First-principles data

r2SCAN with a full core hole run on amorphous InGaZnO4, O atom (neighbours In at 2.10 Å (which has 5 O), In at 2.22 Å (6 O), In at 2.24 Å (5 O), In at 2.39 Å (6 O)), defect-free, quenched sample 2, 1 eV broadening, energy scale calibrated to ZnO's measured peak (remark: not checked against measurements; a learned potential made the glass) finished: oxygen K-edge photoabsorption cross section at peak 1 of 4 = 1.39 Mb, O K-edge absorption cross section at the 2nd of 4 peaks = 0.66 Mb, O K-edge XANES peak cross-section (peak 3 of 4) = 0.72 Mb, O K-edge XAS peak cross-section (peak 4 of 4) = 0.33 Mb